WC predicts that a (110)-oriented surface of cubic VNiSi (F-43m) (film 5.8 angstroms in thickness) has a vacuum work function of 4.43 eV.

r2SCAN+SOC predicts that neutral interstitial hydrogen in hexagonal La<sub>5</sub>Sn<sub>3</sub> (P6<sub>3</sub>/mcm) (32-atom supercell) has a mean density of states in a window of roughly ±0.4 eV centred on E<sub>F</sub> of 0.837 states/eV per atom.

r2SCAN+D4 predicts that a (10-10)-oriented surface of trigonal In<sub>6</sub>AsP<sub>2</sub>Sb<sub>3</sub> (P31m) (film 13.4 angstroms in thickness) (remark: doubtful: it includes the strain energy of another functional's geometry) has a specific surface energy of 0.47 J m⁻².

GGA-PBEsol gives trigonal TiSnSi<sub>2</sub>O<sub>8</sub> (P3m1) an atomic volume of 21.4 Å^3/atom.